At the revPBE0 level, orthorhombic Zn₅STe₄ (No. 44) shows a theoretical band gap of 2.63 eV.
According to HSE, orthorhombic MgRuGa (No. 47) has a theoretical band gap of 0.00 eV.
At the r²SCAN0 level, monoclinic HgTl₂PbCl₄ (No. 12) (biaxial ε∥ = -2%, (100) plane) shows a theoretical band gap of 3.25 eV.
At the GAM level, tetragonal Li₂LaGaO₄ (No. 121) (with the lattice vectors of Li₂LaAlO₄) shows a theoretical band gap of 3.62 eV.
According to DD-RSH-CAM, trigonal Mg₂HgZn₅Se₈ (No. 156) (-1.5% uniaxial deformation along [112̄0]) has a theoretical band gap of 1.98 eV.
At the HSE level, monoclinic MgCdHgZnSe₄ (No. 6) shows a theoretical band gap of 1.57 eV.
At the HSE12s level, rhombohedral La₂CaTiO₆ (No. 148) (with the lattice vectors of La₂PbTiO₆) shows a theoretical band gap of 4.99 eV.
According to r²SCAN, Zn2SSe (P3m1) (at 1 GPa) has a theoretical band gap of 2.15 eV.
According to B3LYP, zincblende InSb has a theoretical band gap of 0.36 eV. When InSb (F-43m) is measured, the band gap is 0.17 eV (ZnS type, 298 K).
According to HSE, trigonal Mg₂STe (No. 156) (biaxial ε∥ = +1.5%, (0001) plane) has a theoretical band gap of 2.44 eV.
According to HSE, In3Al2P4Sb (Imm2) has a theoretical band gap of 1.14 eV.
At the HSE level, tetragonal B₂AsN (No. 115) (biaxial ε∥ = +1.5%, (001) plane) shows a theoretical band gap of 0.69 eV.